Formula; Symmetry; System; Functional; Remark; m_loc(Be), q = +2, PAW-sphere projection [μB]; m_loc(Be), q = 0, PAW-sphere projection [μB]
ferroelectric LiTaO3; R3c; Be on Ta's site; DFT (r2SCAN); this charge state isn't settled; 0.00; -0.01